We ran PBEsol on In6PAs5 (space group Cm) and found that its volume is 27.8 Å³/atom.
When the (110) surface of TaPd (space group P4/mmm, #123) (d_slab = 11.8 Å) is calculated with r2SCAN+SOC, the density of states within about 0.2 eV of the Fermi level is 0.878 states/eV per atom.
We ran HISS on Hf substituting for Nb (next to 13 Nb and 1 Pd) in Nb2Pd (space group P4/nmm) (1 in 16) and found that its density of states within about 0.4 eV of the Fermi level is 0.651 states/eV per atom.
We ran r2SCAN on the point defect Zn_As (3-fold site) in Ca₃Cu₂Mn₂As₄ (space group P3̄m1, #164) (substituted fraction x = 1/12) and found that its substitution energy is 3.12 eV.
When the (110) surface of Fe₂Co (space group I4/mmm, #139) (d_slab = 7.9 Å) is calculated with HSE12s, the calculated band gap is 0.00 eV.
When the point defect Ge_Si in lithium metasilicate (Li₂SiO₃) (space group Cmc2₁, #36) (substituted fraction x = 1/6) is calculated with PBEsol, the substitution energy is 3.52 eV.
When Sc₂In₃AlN₆ (space group Pmm2, #25) is calculated with HSE06, the calculated widest gap near the Fermi level is 2.001 eV and the calculated gap between filled and empty levels is 2.001 eV.
We ran HSE06 on the point defect In_Al (site 2 of 2) in D022 niobium trialuminide (6.67% In doping) and found that its density of states within about 0.4 eV of the Fermi level is 0.134 states/eV per atom.
When the point defect V_In⁰ (site 4 of 4) in In₉SnBi₂ (space group P4/mmm, #123) (vs. pure elements, 24 atoms/cell) is calculated with PBEsol (remark: doubtful), the formation energy is 0.33 eV.
When ZnInF₆ (space group R3̄, #148) is calculated with PBEsol, the formation energy is -2.03 eV/atom.
We ran PET-OMAD-S+D3(BJ) (machine-learned potential) on InAl₅Se₅S (space group Cm, #8) and found that its bulk modulus is 38 GPa.
When the (110) surface of PtAg (space group P4/nmm, #129) (d_slab = 5.9 Å) is calculated with PBEsol, the calculated band gap is 0.00 eV.
We ran PET-MAD-S 1.6 (machine-learned potential) on the point defect V_In⁰ in BaPt₄In (space group F4̄3m, #216) (vs. pure elements, 24 atoms/cell) and found that its formation energy is 0.51 eV.
When the point defect V_Pd⁰ (next to 8 Pd and 4 Zn) in TaPd₆Zn (space group P4/mmm, #123) (calculated in a cell of 32 atoms) is calculated with OFR2, the density of states within about 0.4 eV of the Fermi level is 0.468 states/eV per atom.
When the (110) surface of PtNi2CuAl2 (space group P4mm) (8.2 Å film) is calculated with r2SCAN, the mean distance to the nearest neighbour is 2.435 Å, the distance between the film's outermost nuclei is 6.448 Å and the shortest distance between two atoms is 2.341 Å.
We ran PBEsol on Pb10Mg2Te3Se6S3 (space group I4/mmm) and found that its formation energy is -0.55 eV/atom.